Simulation summary

InN (indium nitride), In-site P, charge +2 by PBEsol (remark: the host's gap nearly or wholly closes in this functional) -> P–N stretching force constant for the nearest N atom 10.3 eV/Å², bond-stretching force constant between phosphorus and each of its 2nd to 4th closest nitrogen atoms 9.6 eV/Å²